Computed values

B interstitial at the coincidence-site-lattice interface between Al3Sc(111) and O-terminated α-SiO2(0001) (quartz), one solute per 0.87 nm² of interface, lattice-matched at 3:4 surface cells with a 30° twist, mismatch strain of 1.7% and 1.7% taken up by SiO2 / r2SCAN (remark: not checked against measurements; an idealized interface, with no sites tried inside the SiO2; the partner has distorted; depends on the coverage, as the displaced atoms near their own image; may depend strongly on the coverage; a lower structure may exist) / segregation energy from an interstitial site in bulk Al3Sc (negative if bound) (most stable site): -1.99 eV